crystal, symmetry, case, theory, result, experiment
ZrNbF6, "Fm-3m, no. 225", -, r2SCAN, lattice parameter along the a axis 8.314 angstrom, -
ZrSe2, -, nanosheet, PBE, lattice parameter along the a axis 3.797 angstrom; mean nearest-neighbour distance 2.704 angstrom; thickness excluding van der Waals radii 3.167 angstrom; mean separation ⟨d⟩ between zirconium and its 6 closest neighbors 2.704 angstrom, -
In3GaAs4, R3m, -, r2SCAN, lattice parameter along the a axis 4.246 angstrom; lattice constant c 41.62 angstrom, -
C3Si, "P3m1, no. 156", -, r2SCAN, lattice parameter along the a axis 2.819 angstrom; lattice constant c 4.710 angstrom, -
BaSrBiCl, P4/mmm, -, PBEsol, lattice parameter along the a axis 4.667 angstrom; lattice constant c 6.723 angstrom, -
PdSi, P4/nmm, -, PBE, lattice parameter along the a axis 3.395 angstrom; lattice constant c 5.042 angstrom; ρ 7.689 g/cm³; mean nearest-neighbour distance 2.471 angstrom; shortest interatomic distance 2.471 angstrom, PdSi (Pnma): density 7.69 g/cm³
tetragonal BaTiO3, "P4mm, no. 99", -, PBEsol, lattice parameter along the a axis 3.959 angstrom; lattice constant c 4.037 angstrom, "a = 3.99, c = 4.03 Å (tetragonal perovskite, 298 K, diffraction)"
Ni12Al2BiSb, "Fmm2, no. 42", "Ga_Al, 1/4 substitution", PBEsol, lattice parameter along the a axis 8.297 angstrom; unit cell dimension b 10.42 angstrom; lattice constant c 8.828 angstrom; mean distance between the dopant and its 12 nearest neighbours 2.551 angstrom; ΔV_atom/V_atom 0.046 %, -